Calculated properties

Formula & Symmetry & Case & Method & Result \\
\hline
RhHf$_{5}$Sb$_{2}$(101) & I4/mcm & 4.9 Å thick layer & r²SCAN & electronic DOS in a window of about ±0.2 eV centered on the Fermi energy 0.910 states/eV per atom \\
AuPtHf$_{2}$(001) & P2$_{1}$/m & 12.6 Å thick layer & HSE & electronic DOS in a window of about ±0.2 eV centered on the Fermi energy 0.373 states/eV per atom \\
CoSn4 & P4/nbm & (100) surface, 6.2 Å film & r²SCAN & electronic DOS in a window of about ±0.2 eV centered on the Fermi energy 0.238 states/eV per atom; spin polarization near the Fermi level 7.73 %; maximum atom-resolved spin moment 1.065 μ_B \\
Al$_{5}$IrFe$_{4}$(110) & P4/mmm & 8.2 Å thick layer & HISS & electronic DOS in a window of about ±0.2 eV centered on the Fermi energy 0.164 states/eV per atom; spin polarization near the Fermi level 39.48 %; maximum atom-resolved spin moment 3.052 μ_B \\